When an extra Co atom in porous organosilicate glass (SiCOH) with two methyl groups to three Si (charge 0, mean over cells) is calculated with r²SCAN+rVV10 on r²SCAN geometries (remark: not checked against measurements; the glass is a bond-switching model; charge or spin leaves the guest in some cells; a saddle is unconfirmed; a lower path may be missing; an electronic state is unsure), the activation barrier for moving 10 Å from the ground-state site is 2.48 eV. We ran r2SCAN on an Cu atom dissolved interstitially in amorphous GeO2 (charge q = 0, average of all cells) (remark: not checked against measurements; a learned potential made the glass) and found that its activation barrier for moving 10 Å from the ground-state site is 1.69 eV. When an extra Zn atom in organosilicate glass (SiCOH) with one methyl group to each Si (charge 0, mean over cells) is calculated with r²SCAN+rVV10 on r²SCAN geometries (remark: not checked against measurements; the glass is a bond-switching model; a lower path may be missing), the activation barrier for moving 10 Å from the ground-state site is 1.28 eV. We ran HSE06 on r²SCAN geometries on an extra In atom in hydrogenated amorphous silicon, with 10% H (charge +1, mean over cells) (remark: not checked against measurements; a learned potential made the glass; an electronic state is unsure; a lower path may be missing; a saddle is unconfirmed; may be too low, as a lower state was found) and found that its activation barrier for moving 10 Å from the ground-state site is 2.70 eV. We ran r2SCAN on a single Al impurity in hydrogenated a-SiC with 42% H (charge q = 0, average of all cells) (remark: not checked against measurements; the glass is a bond-switching model) and found that its activation barrier for moving 10 Å from the ground-state site is 2.95 eV. We ran r²SCAN+rVV10 on r²SCAN geometries on an Ba atom dissolved interstitially in amorphous SiO2 (charge q = +2, average of all cells) (remark: not checked against measurements; a learned potential made the glass; a lower path may be missing) and found that its activation barrier for moving 10 Å from the ground-state site is 1.48 eV. We ran HSE06 on r²SCAN geometries on an extra Al atom in amorphous Na2Si2O5 (charge +3, mean over cells) (remark: not checked against measurements; a learned potential made the glass; a lower path may be missing) and found that its activation barrier for moving 10 Å from the ground-state site is 3.81 eV. We ran DD-PBE0 on r²SCAN geometries on an extra Cu atom in hydrogenated amorphous silicon carbonitride (SiCN:H) with 39% H (charge +1, mean over cells) (remark: not checked against measurements; the glass is a bond-switching model) and found that its activation barrier for moving 10 Å from the ground-state site is 1.35 eV. We ran r2SCAN on an extra Ge atom in amorphous SiO2 (charge 0, mean over cells) (remark: not checked against measurements; a learned potential made the glass; an electronic state is unsure) and found that its activation barrier for moving 10 Å from the ground-state site is 1.96 eV. We ran HSE06 on r²SCAN geometries on Co_i in a-SiCN:H ([H] = 39 at.%) (charge q = +1, average of all cells) (remark: not checked against measurements; the glass is a bond-switching model) and found that its activation barrier for moving 10 Å from the ground-state site is 1.58 eV. We ran DD-PBE0 on r²SCAN geometries on an interstitial Zn atom in a-SiO2 with an OH:Si ratio of 1:6 (charge q = 0, average of all cells) (remark: not checked against measurements; the glass is a bond-switching model; a lower path may be missing) and found that its activation barrier for moving 10 Å from the ground-state site is 2.59 eV. We ran r²SCAN+rVV10 on r²SCAN geometries on an Cu atom dissolved interstitially in amorphous GeS2 (charge q = +1, average of all cells) (remark: not checked against measurements; a learned potential made the glass; the guest binds to a flaw of the glass in some cells) and found that its activation barrier for moving 10 Å from the ground-state site is 0.74 eV. We ran r²SCAN+rVV10 on r²SCAN geometries on an extra Co atom in amorphous Al2O3 (charge +2, mean over cells) (remark: not checked against measurements; a learned potential made the glass) and found that its activation barrier for moving 10 Å from the ground-state site is 2.74 eV. When an Li atom dissolved interstitially in amorphous Zr2Al2O7 (charge q = +1, average of all cells) is calculated with r2SCAN (remark: not checked against measurements; a learned potential made the glass), the activation barrier for moving 10 Å from the ground-state site is 2.00 eV. We ran PBEsol on r²SCAN geometries on an Na atom dissolved interstitially in amorphous ZrO2 (charge q = +1, average of all cells) (remark: not checked against measurements; a learned potential made the glass; a lower path may be missing) and found that its activation barrier for moving 10 Å from the ground-state site is 2.88 eV. When an extra Sb atom in amorphous SiO2 (charge 0, mean over cells) is calculated with PBEsol on r²SCAN geometries (remark: not checked against measurements; a learned potential made the glass), the activation barrier for moving 10 Å from the ground-state site is 1.46 eV.